1. product complex for the gas-phase abstraction reaction MoF6 + CH3 → MoF5 + CH3F, doublet: PBE0-D3(BJ)//ωB97X-D3(BJ) (remark: not checked against measurements) enthalpy relative to the separated reactants at 298 K -142.6 kJ/mol
2. amorphous InGaZnO4, Ga atom (bonded to 4 O; to 5 O without the defect; 2.11 Å from the defect) at an O vacancy holding one H (charge +1; as H on metal; the missing O was bonded to 1 In and 2 Ga; nearest metals Ga at 1.9 Å, Ga at 2.1 Å, In at 2.3 Å, Zn at 2.8 Å and Zn at 3.1 Å): r²SCAN (remark: such values missed their lab check; a learned potential made the glass; includes a lasting rearrangement of the glass) ⁷¹Ga C_Q 20.1 MHz, η_Q 0.60
3. amorphous SiO2 with 4.1 OH per nm², reaction O-H* + MoO2Cl2 → O-MoO2Cl* + HCl at a full inhibitor layer of butylphosphonic acid (bound by BuPO3H2 + OH* → PC4H10O3* + H2O; 3.4 per nm²), less one molecule per cell,, 1.45 nm² cell: HSE06-D3(BJ)//r2SCAN+rVV10 (remark: not checked against measurements; an unconfirmed saddle; one patch of a glass that a learned potential made; the slab has a lower form) transition-state energy relative to the separated reactants -0.33 eV, activation barrier relative to the adsorbed state 1.09 eV
4. SeZn [F-43m], slip by 1/2[1-10] on (111), in the shuffle set, with 2×10²⁰ free electrons per cm³: PBEsol on r2SCAN geometries (remark: not checked against measurements) unstable stacking fault energy γ_usf with relaxation only normal to the slip plane 790 mJ/m²
5. fcc Ir [Fm-3m], Ir-vacancy-assisted migration of Ir-site Ta, path: the lowest for long-range travel: GGA-PBEsol (remark: a rival form or path lies close; this method missed its lab check) diffusion barrier at -1.5% volume change under isotropic (hydrostatic) strain 2.834 eV, diffusion barrier at +1.5% volume change under isotropic (hydrostatic) strain 2.603 eV, E_m at -2% biaxial (111) in-plane strain, most favourable orientation 2.817 eV, E_m at +2% biaxial (111) in-plane strain, most favourable orientation 2.400 eV, lowest migration barrier over all orientations with uniaxial stress along [100] giving -1% strain 2.642 eV, lowest migration barrier over all orientations with uniaxial stress along [100] giving +1% strain 2.532 eV
6. electron-induced loss of a singly charged bromine cation from gas-phase NClBr leaving neutral NCl and 2 free electrons: PBE0-D3(BJ)//ωB97X-D3(BJ) (remark: not checked against measurements) 0 K thermochemical threshold energy 13.24 eV
7. Cl-terminated Si(100)-(2×1) (one Cl per dimer atom), etch step (*Si)2(*SiCl)Si• + SF6(g) → (*Si)2(*SiCl)SiF + SF5(g) (the dangling bond taking F from SF6), 1.18 nm² cell: HSE06-D3(BJ)//r2SCAN+rVV10 (remark: its k-points omit Γ, so the gap may be too wide) calculated initial thin-slab band gap including surface states 1.48 eV, vacuum-aligned HOMO level of the starting slab -6.32 eV, slab conduction band minimum (CBM) including surface states, relative to vacuum, before reaction -4.84 eV, calculated HOMO–LUMO gap of the thin slab at the transition state, including surface states 1.03 eV, calculated electronic gap of the thin product slab (surface states included, no gas-phase products present) 1.95 eV, vacuum-referenced energy of the slab's highest occupied state after reaction and desorption of any volatile product -6.61 eV
8. wurtzite Ga0.75Sc0.25N with Lu on 16.7% of the cation sites, stress-free, one quasi-random Ga28Sc12Lu8N48 cell: r2SCAN+rVV10 mean Z*_⊥(Ga), perpendicular to c 2.74 e, mean Born dynamical charge of Ga along [0001] or [001] (c axis) 2.81 e, mean Z*_⊥(Lu), perpendicular to c 2.86 e, mean Born dynamical charge of Lu along [0001] or [001] (c axis) 3.23 e, mean Z*_⊥(Sc), perpendicular to c 3.04 e, mean Born dynamical charge of Sc along [0001] or [001] (c axis) 3.36 e
9. NH2N(ads) → NHN(ads) + H(ads) on the Mo(321) surface: harmonic transition-state theory on RPBE//rev-vdW-DF2 log10 of the forward rate coefficient in s⁻¹ at 200 °C 1.9, log10 of the forward rate coefficient in s⁻¹ at 300 °C 3.9, log10 of the forward rate coefficient in s⁻¹ at 400 °C 5.3, log10 of the reverse rate constant in s⁻¹ at 300 °C, per site at unit coverages -1.5
10. BF2(ads) on W(110): rev-vdW-DF2 d_min(B–W), adsorbate B to surface W 2.28 Å, d_min(F–W), adsorbate F to surface W 2.35 Å, longest fluorine-boron bond length in the adsorbate 1.41 Å
11. anatase TiO2 (001) (bulk I41/amd, free-standing slab, 6 cation layers), bare: one-shot HSE06 on r2SCAN+rVV10 orbitals and geometries (remark: not checked against measurements) surface formation energy (mean of both faces) 1.08 J m-2
12. CoSi2, open step along [11-2] on the (111) surface, fluorite structure, unreconstructed, terrace ending in a whole Si-Co-Si layer, one layer high, from the vicinal (132) surface with terraces 7.5 Å wide, second lowest-energy edge termination in PBEsol at midway chemical potentials, whose least coordinated atom is Si with 5 neighbours, stoichiometric, mean over the Si atoms with 7 neighbours within 2.76 Å: GGA-PBEsol z − z_bulk (z along the outward normal of the vicinal surface) -0.04 Å, mean bond-length relaxation (d − d_bulk)/d_bulk -1.0 %